Calculations on MoOI2_ads → MoOI_ads + I_ads on silicon-terminated Mo3Si(110) with rev-vdW-DF2 yield a Mo–I distance in the transition state, breaking bond of 4.08 angstrom, an absolute value of the transition-state imaginary frequency, frozen slab of 30 cm-1, a q_ads(TS), net Bader charge of -1.46 e and a ZPE correction to Ea,fwd of -0.01 eV.
With rev-vdW-DF2, we obtain for the dissociation of MoOI2* into MoOI* and I* on Si-terminated hexagonal MoSi2(10-11) (remark: the barrier may be too low, as DFT didn't follow the whole path) a Mo–I distance in the transition state, breaking bond of 3.55 angstrom, an absolute value of the transition-state imaginary frequency, frozen slab of 17 cm-1, a q_ads(TS), net Bader charge of -1.46 e and a ZPE correction to Ea,fwd of 0.00 eV.
With rev-vdW-DF2, we obtain for the transfer of one iodine atom from adsorbed Mo(NH)I3 to the Mo/N-terminated β-Mo2N(001) surface to leave adsorbed Mo(NH)I2 (remark: the program warned about an electronic state) a Mo–I distance in the transition state, breaking bond of 3.20 angstrom, an absolute value of the transition-state imaginary frequency, frozen slab of 24 cm-1, a q_ads(TS), net Bader charge of -1.12 e and a ZPE correction to Ea,fwd of -0.01 eV.